DFT (PBE) gives As incorporated on the S sublattice (As$_{S}$) (site 4 of 4) in Zn$_{3}$Cd$_{2}$S$_{4}$Se [No. 8] (1 in 12) a calculated widest gap in the density of states around E$_{F}$ of 0.893 eV and a calculated highest occupied to lowest unoccupied eigenvalue gap of 0.000 eV.